DFT results

amorphous SiO2 surface with an OH density of 4.1 nm⁻², reaction Mo(MeCp)(CO)2(NO) → Mo(MeCp)(CO)(NO)* + CO (Mo(MeCp)(CO)2(NO) = dicarbonyl(methylcyclopentadienyl)(nitrosyl)molybdenum) at a full inhibitor layer of acetic acid (bound by AcOH + OH* → C2H3O2* + H2O; 3.4 per nm²), less one molecule per cell,, at a gas pressure of 10 Pa, in a 1.45 nm² simulation cell
functional: transition-state theory on rev-vdW-DF2//r2SCAN+rVV10
remark: not checked against measurements; an unconfirmed saddle; one patch of a glass that a learned potential made; the slab has a lower form; with estimated vibrations
lg(r_net / s⁻¹) per site, competing pathways excluded, T = 150 °C: -16.8
lg(r_net / s⁻¹) per site, competing pathways excluded, T = 250 °C: -14.0
lg(r_net / s⁻¹) per site, competing pathways excluded, T = 350 °C: -12.1

bare TiN(100) surface, reaction Mo(cht)(CO)3 → C10H7MoO3* + H* (by C-H scission, on the surface's metal atoms; Mo(cht)(CO)3 = tricarbonyl(cycloheptatriene)molybdenum) at a full inhibitor layer of ethanol (bound by EtOH → C2H5O* + ½ H2; 6.7 per nm²), at a gas pressure of 10 Pa, in a 1.78 nm² simulation cell
functional: transition-state theory on r2SCAN+rVV10
remark: not checked against measurements; from a constrained structure, not a true saddle; its electronic state is in doubt; other bonds change too; with estimated vibrations
log10 of the attempt frequency for reaction from the adsorbed state in s⁻¹ at 250 °C: 10.8
log10(k/s⁻¹) from the adsorbed state at 250 °C: -16.2

amorphous HfO2 with 6.7 OH per nm², reaction O-H* + Hf(NEtMe)4 → O-Hf(NEtMe)3* + HNEtMe (Hf(NEtMe)4 = tetrakis(ethylmethylamido)hafnium) at a full inhibitor layer of bis(dimethylamino)dimethylsilane (bound by SiMe2(NMe2)2 + H* → SiC4H12N* + C2H7N; 1.7 per nm²), 1.19 nm² cell, gas at 10 Pa
functional: transition-state theory on r2SCAN+rVV10
remark: not checked against measurements; a surface atom is drawn up, over an unknown barrier; an unconfirmed saddle; one patch of a glass that a learned potential made; with estimated vibrations
log10(k/s⁻¹) from the adsorbed state at 250 °C: -5.8
log10(k_rev/s⁻¹) at 250 °C: 3.1
log10 of the reaction probability at 250 °C: -17.4

hydroxylated wurtzite ZnO(0001) (5.6 bridging OH/nm²), reaction O-H* + MoCl5 → O-MoCl4* + HCl, 1.08 nm² surface unit cell
functional: r2SCAN+rVV10
remark: not checked against measurements; the polar slab has an unscreened field
E(adsorbed products) − E(separated reactants): -3.19 eV
energy of the separated products relative to the separated reactants: -2.87 eV
energy cost of desorbing the volatile by-product: 0.32 eV

disordered RuO2 layer on Ru(0001), with 3.8 OH per nm² (a model of ruthenium's native oxide), dicarbonyl(cyclopentadienyl)(ethyl)ruthenium adsorbed, 1.57 nm² cell, gas at 10 Pa
functional: transition-state theory on optB88-vdW//r2SCAN+rVV10
remark: not checked against measurements; its electronic state is in doubt; one patch of a glass that a learned potential made
log10 θ_mol,eq (fractional, non-reactive) at 250 °C: -4.5

bare Cu(111), reaction HfCp2Me2 → Hf(C5H5)2Me* + Me* (HfCp2Me2 = bis(cyclopentadienyl)dimethylhafnium) at a full inhibitor layer of 3-hexyne (bound by hexyne → C6H9* + ½ H2; 2.7 per nm²), 1.48 nm² cell, gas at 10 Pa
functional: transition-state theory on rev-vdW-DF2//r2SCAN+rVV10
remark: not checked against measurements; from a constrained structure, not a true saddle; the inhibitors move aside, over an unknown barrier; with estimated vibrations
Arrhenius Ea of the reaction from the adsorbed state at 250 °C: 1.61 eV
log10(k/s⁻¹) from the adsorbed state at 250 °C: -3.5
log10 of the forward turnover frequency in s⁻¹ at 250 °C, neglecting the reverse reaction: -13.4

bare Ru(0001), reaction Hf(NMe2)4 → C8H23HfN4* + H* (by C-H scission; Hf(NMe2)4 = tetrakis(dimethylamido)hafnium) at a full inhibitor layer of phenol (bound by phenol → C6H5O* + ½ H2; 2.5 per nm²), 1.57 nm² cell, gas at 10 Pa
functional: transition-state theory on r2SCAN+rVV10
remark: not checked against measurements; with estimated vibrations
Arrhenius Ea of the reaction from the adsorbed state at 250 °C: 0.69 eV
log10 of the attempt frequency for reaction from the adsorbed state in s⁻¹ at 250 °C: 8.6
log10(k/s⁻¹) from the adsorbed state at 250 °C: 1.9
log10(k_rev/s⁻¹) at 250 °C: 5.8
log10 of the reaction probability at 250 °C: -9.3

clean Co(0001), reaction Mo(cht)(CO)3 → C10H7MoO3* + H* (by C-H scission; Mo(cht)(CO)3 = tricarbonyl(cycloheptatriene)molybdenum), 0.84 nm² surface unit cell
functional: rev-vdW-DF2//r2SCAN+rVV10
remark: not checked against measurements; other bonds change too
E(adsorbed products) − E(separated reactants): -2.36 eV